r2SCAN ΔSCF on r2SCAN+rVV10 geometries run on clean (0001) surface of cobalt, surface Co atom (bonded to 9 Co, and to Cl of the adsorbate; level with the adsorbate-free surface's top heavy atom; one of 3 alike) beside the adsorbed product of the step WCl5 → WCl4* + Cl*, coverage 1.19 per nm² (remark: its lab check passed, but had no case like this; the program warned about the relaxation's electronic state; its calibration, in a metal, may not carry over; the product may have lower forms; about the mean of a spin-split line) finished: BE(Co 2p3/2) relative to the Fermi edge with single-line experimental calibration = 778.25 eV
RPBE ΔSCF on r2SCAN+rVV10 geometries run on bare CoSi2(111), ending in a Si-Co-Si trilayer, surface Co atom (bonded to 7 Si, and to C of the adsorbate; 0.5 Å below the adsorbate-free surface's top heavy atom) beside intact adsorbed Co2(CO)8, coverage 0.91 per nm² (remark: its lab check passed, but had no case like this; its calibration, in a metal, may not carry over; at best metastable, as a reacted form is lower) finished: BE(Co 2p3/2) relative to the Fermi edge with single-line experimental calibration = 778.89 eV